| Crystal | Symmetry | Functional | Rashba contribution to the spin texture at the valence band edge (HSE06) [%] |
|---|---|---|---|
| trigonal RbPSe3 | P3121 | HSE06 with spin-orbit coupling | 0.00 |
| orthorhombic KCu2NbS4 (potassium copper niobium sulfide) | Ama2 | HSE06 with spin-orbit coupling | 0.00 |
| Ba2YGaTe5 | Cmc21 | HSE06 with spin-orbit coupling | 100 |
| orthorhombic KCu2NbSe4 (potassium copper niobium selenide) | Ama2 | HSE06 with spin-orbit coupling | 0.00 |